3C-aluminum nitride, neutral Vac_N, 54 atoms per supercell
functional: r²SCAN
total magnetization of the cell: 1 μ_B
highest spin moment of any atom: 0.016 μ_B

AlGaIn2N4 (space group I-4), neutral Vac_Ga, 32 atoms per supercell
functional: mBJ
total magnetization of the cell: 3 μ_B
highest spin moment of any atom: 0.535 μ_B

H4FeMnO4 (space group P2/m), Ga_Mn, sublattice concentration 1/4
functional: LDA
remark: not the ground state
total magnetization of the cell: 30.07 μ_B
highest spin moment of any atom: 4.517 μ_B

Al2GaInO6 (space group R3), neutral Vac_In, 40 atoms per supercell
functional: revPBE
total magnetization of the cell: 3 μ_B
highest spin moment of any atom: 0.462 μ_B

InGaAlP3 (space group P3m1), Mg substituting for In, under +1% of biaxial strain in the (0001) plane (on the ordered crystal's own axes), 1 in 4
functional: PBE
remark: doubtful
total magnetization of the cell: 0.212 μ_B
highest spin moment of any atom: 0.019 μ_B

Mo3S4Se2, Cl substituting for S (site 3 of 4) in a sheet, 1 in 12
functional: PBE
total magnetization of the cell: 1 μ_B
highest spin moment of any atom: 0.465 μ_B

moissanite-6H (silicon carbide), N_C (site 2 of 3), 4.17% N-doped
functional: PBEsol
remark: doubtful
total magnetization of the cell: 0.279 μ_B
highest spin moment of any atom: 0.013 μ_B

ordered Si0.75Sn0.25 (space group P-4m2), As_Si (next to 4 Si), +1.6% biaxial strain in the (001) plane, 1/24 doping
functional: HSE06
remark: doubtful
total magnetization of the cell: 0.202 μ_B
highest spin moment of any atom: 0.005 μ_B

chromium(III) fluoride (space group R-3c), neutral H_i, 32 atoms per supercell
functional: revPBE
total magnetization of the cell: 25 μ_B
highest spin moment of any atom: 2.512 μ_B

Si2GeN4 (space group P1), neutral N vacancy (site 9 of 16), 28-atom cell
functional: r2SCAN+rVV10
remark: doubtful
total magnetization of the cell: 0.500 μ_B
highest spin moment of any atom: 0.047 μ_B

GaAl2B3N6 (space group P3m1), Ge substituting for B (site 2 of 3), 1 in 12
functional: r²SCAN
remark: doubtful: the moment doesn't fit the electron count, so bands are partly filled on this k-mesh
total magnetization of the cell: 0.520 μ_B
highest spin moment of any atom: 0.057 μ_B

orthorhombic Ca2Si (space group Pnma), Co substituting for Ca (4-fold site), 1 in 16
functional: LDA
remark: doubtful: the moment doesn't fit the electron count, so bands are partly filled on this k-mesh
total magnetization of the cell: 2.542 μ_B
highest spin moment of any atom: 1.375 μ_B